When SnSb₇ (space group #148) is calculated with PBE, the density is 6.598 g/cm³, the mean distance to the nearest neighbour is 2.997 Å, the lattice constant a is 10.61 Å, the lattice constant c is 7.527 Å and the mean distance from the Sb site to its 4 nearest neighbours is 3.074 Å.
We ran PBEsol on MnFeCoPt (space group #25) and found that its density is 12.55 g/cm³, its mean distance to the nearest neighbour is 2.457 Å, its lattice constant a is 2.626 Å, its lattice constant b is 3.524 Å, its lattice constant c is 5.217 Å and its mean distance from the Pt site to its 12 nearest neighbours is 2.619 Å.
We ran LDA on SiGa (space group #216) and found that its density is 3.846 g/cm³.
We ran PBE+D3(BJ) on TaReS₃Se (space group #156) and found that its density is 8.049 g/cm³, its mean distance to the nearest neighbour is 2.447 Å, its lattice constant a is 3.301 Å, its lattice constant c is 11.86 Å and its mean distance from the Ta site to its 6 nearest neighbours is 2.516 Å.
When HfZr₃O₈ (space group #65) is calculated with PBEsol, the density is 6.355 g/cm³, the mean distance to the nearest neighbour is 2.085 Å, the lattice constant a is 6.845 Å, the lattice constant b is 6.852 Å, the lattice constant c is 6.464 Å and the mean distance from the Zr site to its 6 nearest neighbours is 2.098 Å.
When Hf₂Zr₂CN₃ (space group #187) is calculated with PBEsol, the density is 9.974 g/cm³, the mean distance to the nearest neighbour is 2.277 Å, the lattice constant a is 3.192 Å, the lattice constant c is 11.20 Å and the mean distance from the Zr site to its 6 nearest neighbours is 2.356 Å.
When Al7As3PSb3 (space group P1) is calculated with PBE, the density is 3.738 g/cm³, the mean distance to the nearest neighbour is 2.499 Å, the lattice constant a is 7.223 Å, the lattice constant b is 7.228 Å, the lattice constant c is 7.232 Å and the mean distance from the Al site to its 4 nearest neighbours is 2.560 Å.
When Rb₂KVO₈ (space group #121) is calculated with PBEsol, the density is 3.547 g/cm³, the mean distance to the nearest neighbour is 1.815 Å, the lattice constant a is 6.919 Å, the lattice constant c is 7.608 Å and the mean distance from the V site to its 8 nearest neighbours is 1.922 Å.
When Pt₃Ni₃Pb₂ (space group #115) is calculated with PBEsol, the density is 16.09 g/cm³, the mean distance to the nearest neighbour is 2.745 Å, the lattice constant a is 3.914 Å, the lattice constant c is 7.920 Å and the mean distance from the Pb site to its 12 nearest neighbours is 2.779 Å.
We ran PBE on rock-salt CaS (space group Fm-3m) (-1.5% biaxial strain in the (001) plane) and found that its density is 2.641 g/cm³, its mean distance to the nearest neighbour is 2.811 Å, its shortest distance from Ca to its first shell of neighbours is 2.811 Å, its longest distance from Ca to its first shell of neighbours is 2.870 Å and its strain normal to the (001) plane is 0.582 %. Measurements on unstrained CaS (Fm-3m) find a density of 2.56 g/cm³ (296.75 K).
When WSiC2 (space group P3m1) is calculated with PBEsol, the density is 8.536 g/cm³, the mean distance to the nearest neighbour is 1.934 Å, the lattice constant a is 3.093 Å, the lattice constant c is 11.08 Å and the mean distance from the W site to its 4 nearest neighbours is 2.036 Å.
When ScAl₃O₆ (space group #155) (R32 order with 38% unlike pairs) is calculated with PBEsol, the density is 3.963 g/cm³, the mean distance to the nearest neighbour is 1.888 Å, the lattice constant a is 4.919 Å and the lattice constant c is 26.62 Å.